First-principles data

formula & symmetry & functional & result \\
\hline
MgZnSi & Pnma & hybrid DFT (HSE06) & computed VBM–CBM gap 0.00 eV \\
Pd$_{3}$Au$_{4}$Zn$_{4}$ & Immm & DFT (r2SCAN) & reflectance (λ = 450 nm) 48 %; reflectance (λ = 550 nm) 68 %; reflectance (λ = 633 nm) 76 %; reflectance (λ = 650 nm) 77 % \\
Pb4MgTiNb2O12 & Pmm2 & r2SCAN + SOC & valence-band spin splitting Δ$_{v}$ 14 meV; valence-band spin-splitting coefficient α 0.42 eV Å; spin splitting Δ$_{CB}$ 0.00 meV \\
CsNbNiSe$_{3}$ & P2$_{1}$/m & hybrid DFT (HSE06) & computed VBM–CBM gap 0.00 eV \\